Simulation summary

Crystal  Space group  Method  Mean hole effective mass m_h* [m0]
AlC4NSi4  R3m  r2SCAN+rVV10, without spin-orbit coupling, averaged at 300 K, over all directions  1.28